DFT results

RPBE gives Al1 Cu1 (space group R-3m, rhombohedral) (remark: doubtful: it includes the strain energy of another functional's geometry) a formation energy per atom of -0.1 eV atom⁻¹. In experiments on Al1 Cu1 (C2/m), the formation enthalpy is -9.8 kcal/mol, or -0.212 eV/atom (298 K).
PBEsol+D3(BJ) predicts that Al3 As2 Sb1 (space group Imm2, orthorhombic) (remark: doubtful: it includes the strain energy of another functional's geometry) has a formation energy per atom of -0.3 eV atom⁻¹.
PW91 predicts that Cu1 K1 Nb2 O6 (space group R32, rhombohedral) (remark: doubtful: it includes the strain energy of another functional's geometry) has a formation energy per atom of -2.2 eV atom⁻¹.
r²SCAN predicts that Al3 Ru1 Sc4 (space group Im-3m, cubic) has a formation energy per atom of -0.6 eV atom⁻¹.
PBE+D3(BJ) predicts that ordered YBiSe1.5Te1.5 (space group Cm, monoclinic) has a formation energy per atom of -1.0 eV atom⁻¹.
PBE+D3(BJ) predicts that Hf3 S1 Se3 Te2 (space group Cm, monoclinic) has a formation energy per atom of -1.2 eV atom⁻¹.
r²SCAN gives 1T-platinum(IV) selenide (space group P-3m1, trigonal) (remark: doubtful: it includes the strain energy of another functional's geometry) a formation energy per atom of -0.4 eV atom⁻¹.
RPBE predicts that Ag4 In3 Sn1 (space group Pmm2, orthorhombic) (remark: doubtful: it includes the strain energy of another functional's geometry) has a formation energy per atom of 0.0 eV atom⁻¹.